HfPtSi (space group F-43m) | GGA-PBEsol | ΔE_f: -1.05 eV/atom
Pd2Cu2InSn (space group I4mm), ε_biax = +0.8% in the (110) plane | r²SCAN (remark: without LO-TO splitting) | ω_max(Γ): 199 cm⁻¹
Sc2O2Se (space group P-3m1), -3% uniaxial strain along [0001] | r²SCAN | E_strain: 8.225 meV/atom | uniaxial stress (tension positive): -5.981 GPa
Cs2K3NaH4F2 (space group C2), +1% biaxial strain in the (001) plane | DD-PBE0 | calculated band-gap energy: 6.07 eV
RbNbS3 (space group Cmc2_1) | BLYP (remark: doubtful: it includes the strain energy of another functional's geometry) | ΔE_f: -1.25 eV/atom
BaAuSn (space group P6_3/mmc), ε_biax = +1.5% in the (11-20) plane | HSEsol (remark: without LO-TO splitting) | ω_max(Γ): 159 cm⁻¹
Ga3Sb3Te4Se2 (space group P-1) | r²SCAN | distance from Se to its farthest first-shell neighbor: 3.050 angstrom
Hf2PdAl3 (space group R-3m) | GGA-PBEsol | ΔE_f: -0.64 eV/atom